DFT results

Q: What does a mean-field microkinetic model on r2SCAN+rVV10//rev-vdW-DF2 (worse than guessing on published processes) give for thermal ALD of Ir on Ir(111) from Ir(CH2CHCH2)3, then N2O (doses: 10 Pa for 2 s then 100 Pa for 10 s, with 5 s purges) (remark: this model missed its lab check; the precursor already loosens a ligand as it lands; the model has no sink for the precursor's carbon, so any that stays limits growth; unlimited, CVD-like growth from an endless supply of gas, with solid C favoured)?
A: The net growth per cycle (GPC) of Ir at 400 °C is 4.1 atoms/nm².